Simulation summary

Crystal  Case  Method  Remark  Result
gaseous MoCp2F⁻  singlet, anion of: bis(cyclopentadienyl)fluoromolybdenum  ωB97X-D3(BJ)  -  Hirshfeld charge on the Mo atom 0.39 e; Hirshfeld charge on each cyclopentadienyl ligand -0.50 e; Hirshfeld charge on the F atom -0.40 e
monoclinic HfO2  point defect Re_{Hf}, total spin moment of 2 μB in the -1 charge state and 3 μB in the -2 charge state  HISS  a lower electronic state was found; one charge is never the lowest (negative U); the spin is unsure; one vibration describes it poorly; from an extrapolated curve; such values missed their lab check  Huang Rhys factor (charge -2, from the geometry of charge -1) 170